Formula	Symmetry	Functional	Fraction of the positive contribution to thermal expansion canceled by modes with negative Grüneisen parameters at room temperature (r2SCAN+U) [%]	Mean linear CTE at room temperature (r2SCAN+U, full QHA) [10⁻⁶/K]
Er$_{2}$Mo$_{2}$O$_{7}$ (erbium molybdenum oxide)	P2$_{1}$	r²SCAN+U	0.00	5.9